Within DFT (r2SCAN), a (010) thin film of MnPdTe₄ (film thickness ca. 8 Å, Miller–Bravais indices {11-20} in the hexagonal parent, Fe substitution at the outermost Mn positions) is found to have a magnetic moment per atom of 0.48 μ_B/atom.
the tetragonal ZrMoO₄(110) surface in I4₁/amd (thickness t = 3.5 Å) was studied in DFT (PBEsol), where its magnetic moment per atom equals 0.21 μ_B/atom.
the trigonal Cs₂LiCrBr₆(10-10) surface in P-3m1 (thickness t = 19.3 Å) was studied in mBEEF, where its magnetic moment per atom equals 0.30 μ_B/atom.
the cubic HfFePtAl(110) surface in F-43m (thickness t = 8.7 Å) was studied in mBEEF, where its magnetic moment per atom equals 0.40 μ_B/atom.
Within hybrid DFT (HSE06), monoclinic CrSb₃Se₆S₂ in C2/m is found to have a magnetic moment per atom of 0.22 μ_B/atom.
rhombohedral MnS₂ (manganese disulfide) in R-3m was studied in hybrid DFT (HSE06), where its magnetic moment per atom equals 1.00 μ_B/atom.
Within HISS, the (11-20) surface of CoPt2Ni in R-3m (8.0 Å film) is found to have a magnetic moment per atom of 1.00 μ_B/atom.
Within DFT (PBEsol), trigonal Co₂NiAl₃ in P3m1 is found to have a magnetic moment per atom of 0.39 μ_B/atom.
Within hybrid DFT (HSE06), the tetragonal Fe₂Al(001) surface in I4₁/amd (thickness t = 22.3 Å) is found to have a magnetic moment per atom of 1.77 μ_B/atom.
Within hybrid DFT (HSE06), a (110) thin film of TiAuZn₂ (around 9 angstroms thick, outermost zinc swapped out for silver) is found to have a magnetic moment per atom of 0.13 μ_B/atom.
trigonal SnNi₂S₃ in P-3m1 was studied in DFT (r2SCAN) (remark: doubtful), where its magnetic moment per atom equals 0.15 μ_B/atom.
tetragonal PrPd₂Si₂ in I4/mmm was studied in GAM (remark: not the ground state), where its magnetic moment per atom equals 0.50 μ_B/atom.
the tetragonal RuCoNi(110) surface in I4mm (thickness t = 10.8 Å) was studied in DFT (r2SCAN), where its magnetic moment per atom equals 1.27 μ_B/atom.
hexagonal Ti₂CoGa₃ in P6₃/mmc was studied in r2SCAN+rVV10, where its magnetic moment per atom equals 0.45 μ_B/atom.
The (100) surface plane of orthorhombic MnB (manganese monoboride) in Cmcm (thickness t = 8.7 Å) was studied in DFT (r2SCAN), where its magnetic moment per atom equals 1.28 μ_B/atom.
the tetragonal Ti₂VSn(110) surface in P4/mmm (thickness t = 4.7 Å) was studied in HSE03, where its magnetic moment per atom equals 0.82 μ_B/atom.